Calculated properties

Within r2SCAN+rVV10, Cu2MgSiTeSe3 (Pmn21) is found to have a bulk modulus B0 of 63 GPa.
a Ti4BN3(31-1) slab (C2/m) was studied in r2SCAN, where its surface energy σ equals 1.5 J/m2.
Y3N2 (P-3m1) was studied in r2SCAN+D4, where its ρ equals 5.35 g/cm³, its energy relative to competing phases equals 37 meV atom⁻¹ and its total DOS at the Fermi energy equals 0.30 per eV per atom.
Within r2SCAN+rVV10, Hg2Sn2SbP3 (C2) (elements: metals) is found to have a minimum anti-site pair energy of 0.63 eV.
Within r2SCAN, the (001) surface of Mn2In2Ge (P-3m1) is found to have a work function Φ of 4.2 eV.
Within r2SCAN, the (111) surface of SrPt2Zn4 (P42/mnm) is found to have a work function Φ of 3.3 eV.
Within r2SCAN, defect chalcopyrite zinc aluminum telluride is found to have a shear modulus of 22 GPa and a modulus of elasticity of 54 GPa.
MgSnO3 (R3c) was studied in r2SCAN, harmonic, where its lowest Γ-point optical phonon frequency (r2SCAN, negative if imaginary) equals 195 cm⁻¹, its maximum Γ-point phonon frequency ω_max (r²SCAN, no non-analytic term correction) equals 699 cm⁻¹, its lowest phonon frequency at cell-doubling wave vectors from r2SCAN (negative values denote imaginary modes) equals 119 cm⁻¹, its wavenumber of the largest imaginary mode at the r²SCAN level (written as negative, 0 if absent) equals 0 cm⁻¹, its maximum phonon frequency (r2SCAN) equals 728 cm⁻¹ and its avg. phonon freq. (DFT, r2SCAN) equals 386 cm⁻¹.
Within HSE06, stannite-type CuZn2GaS4 is found to have a calculated direct band gap of 2.69 eV.
a LuScO2(01-12) slab (R-3m) was studied in r2SCAN, where its adsorption energy of intact H2 (r²SCAN) equals -0.12 eV.
K2Zn2Se3 (C2/c) was studied in HSE06, where its calculated direct band gap equals 2.63 eV.
Within r2SCAN+rVV10, Fe7Al (I4/mmm) is found to have a mean E_vac for a set of vacancies of 2.03 eV.
Zn16GaAl15O16N16 (Cm) was studied in r2SCANh, where its calculated band gap with SOC equals 3.26 eV, its ρ equals 4.72 g/cm³ and its energy relative to competing phases equals 5 meV atom⁻¹.
Within r2SCAN, an AgSn2As3(010) slab (Cc) (remark: on (010), O next to Sn, H to As) is found to have a r²SCAN barrier height ΔE‡ for dissociating adsorbed H2O of 0.84 eV, a r2SCAN E_act for surface dissociation of H2O (gas-phase initial state) of 0.17 eV, a dissociative chemisorption energy of H2O with fragments on neighbouring sites at the r²SCAN level of -0.71 eV and a r2SCAN TS energy for H2O dissociation relative to the gas-phase molecule and clean surface of 0.168 eV.
a MnNi6Zn(110) slab (P4/mmm) was studied in r2SCAN, where its surface energy σ equals 2.3 J/m2.
Within r2SCAN, Ni5Rh6 (P-1) is found to have an atomic volume of 13 Å3/atom.